Computed values

Crystal  Space group  System  expt.  Theory  Remark  Result
GaSb  Pa-3  -  GaSb (F-43m): formation enthalpy -41.8 kJ/mol (298 K)  r2SCAN meta-GGA  doubtful: it includes the strain energy of another functional's geometry  formation energy -0.10 eV per atom
HgZn3Se2Te2  Pmm2  -  -  DFT (PBEsol)  -  lowest optical phonon at the zone centre (negative if imaginary) 22.81 cm⁻¹
TaNb2BiO10  Amm2  -  -  DFT (PBE)  -  formation energy -2.12 eV per atom
hexagonal close-packed ruthenium  -  -  -  DFT (PBEsol)  -  density of states within about 0.2 eV of the Fermi level 0.749 states/eV per atom
Rb2Ca2Cl5Br  Cmmm  on the lattice of Cs2Ca2Cl5Br  -  PBE0@PBE  -  calculated band gap 6.69 eV
PbBaZr2O6  P4/mmm  -  -  PET-MAD-S 1.6 (machine-learned potential)  -  volume 14.6 Å³ per atom
NdRh3C  Pm-3m  +0.75% biaxial strain in the (001) plane  -  PET-OMat-S (machine-learned potential)  -  volume 15.2 Å³ per atom
Au4HfS4  I-42m  -  -  MACE-MPA-0 (machine-learned potential)  -  volume 23.0 Å³ per atom
TiHfCN  P4/mmm  -1% biaxial strain in the (001) plane  -  DFT (PBEsol)  -  density of states within about 0.2 eV of the Fermi level 0.273 states/eV per atom; mean Fermi velocity 7.060 10⁵ m/s; energy relative to the unstrained cell 4.995 meV/atom; mean in-plane stress, positive in tension -7.538 GPa
NaMnO2  P-1  +0.5% uniaxial strain along [001]  -  vdW-DF  doubtful: it includes the strain energy of another functional's geometry  energy relative to the unstrained cell -0.365 meV/atom
CsAu3PCl  P3m1  -  -  DFT (PBE)  -  volume 32.8 Å³ per atom
InAlO3  P63/mmc  +1% biaxial strain in the (0001) plane, other dimensions held  -  PET-MAD-S 1.6 (machine-learned potential)  -  energy relative to the unstrained cell 3.111 meV/atom; mean in-plane stress, positive in tension 4.482 GPa
TaW6  I4/mmm  -0.75% (001) biaxial strain  -  DFT (PBE)  -  lattice constant a 3.174 Å; lattice constant c 22.59 Å; density 18.73 g/cm³; mean distance to the nearest neighbour 2.750 Å; shortest distance from W to its first shell of neighbours 2.741 Å; longest distance from W to its first shell of neighbours 2.797 Å
InSbSeTe2  R3m  -  -  PBE+D3(BJ)  -  volume 29.1 Å³ per atom
ZrSiN2O  Cc  -  -  DFT-LDA  -  lowest optical phonon at the zone centre (negative if imaginary) 117.4 cm⁻¹
SrCoNO2  P4/mmm  +2.4% uniaxial strain along [110]  -  PET-OMat-S (machine-learned potential)  -  volume 11.8 Å³ per atom